compound  case  theory  remark  result
hydroxylated α-cristobalite SiO2(101) (single silanols, 4.9 OH/nm²)  band of the bend of OH bonded to Si (mixed with the Si-O stretch of OH bonded to Si; 3 modes per cell) at the reacting site after the step O-H* + HfCl4 → O-HfCl3* + HCl, A_cell = 1.6 nm²  PBEsol  such values missed their lab check in r2SCAN+rVV10; the product may have lower forms; less sure, as it couples to atoms that were held  mean harmonic wavenumber weighted by IR intensity 857 1/cm
hydroxylated alpha-Al2O3 (0001) carrying 15.3 × 10¹⁴ bridging OH/cm²  band of the bend of OH bonded to two Al and Mo (mixed with the bend of OH bonded to two Al; the highest in wavenumber of 4 such; one mode per cell) at the reacting site after the step O-H* + MoOCl4 → O-MoOCl3* + HCl, A_cell = 1.4 nm²  r2SCAN+rVV10  such values missed their lab check in r2SCAN+rVV10; the product may have lower forms  harmonic wavenumber 1147 1/cm; harmonic frequency with H replaced by D 839 1/cm
H-terminated Si(100)-(2×1) (one H per dimer atom)  band of the bend of CH bonded to two C and Hf (mixed with the C-C stretch of CH bonded to two C and Hf; the highest in wavenumber of 6 such; 2 modes per cell) at the reacting site after the step Si-H* + HfCp(NMe2)3 → Si-Hf(C5H5)(NMe2)2* + HNMe2, A_cell = 1.2 nm²  r2SCAN+rVV10  the product may have lower forms  mean harmonic wavenumber weighted by IR intensity 1463 1/cm; harmonic frequency with H replaced by D 1350 1/cm
β-Si3N4(0001) covered with NH2 (6.0 nm⁻²) and NH (6.0 nm⁻²)  band of the scissor of NH2 bonded to Hf and Si (the higher in wavenumber of 2 such; one mode per cell) at the reacting site after the step N-H* + Hf(OMe)4 → N-Hf(OMe)3* + MeOH, A_cell = 1.5 nm²  rev-vdW-DF2  such values missed their lab check in r2SCAN+rVV10; the product may have lower forms  harmonic wavenumber 1544 1/cm